{"compound": "amorphous InGaZnO4", "system": "Zn atom (bonded to 4 O; 3.76 Å from the defect) at interstitial H (charge -1; as a hydroxyl; nearest metals Zn at 2.3 Å, In at 2.4 Å, Zn at 2.4 Å, Zn at 2.5 Å and Zn at 2.8 Å)", "method": "HSE06 on r2SCAN geometries", "remark": "such values missed their lab check; a learned potential made the glass; it may ionize in a larger cell; metals trap two of the electrons, and in HSE06 such forms are almost never as stable as charge +1; includes a lasting rearrangement of the glass; the sign means little, as η is near 1", "⁶⁷Zn quadrupole coupling constant (C_Q) [MHz]": -25.9}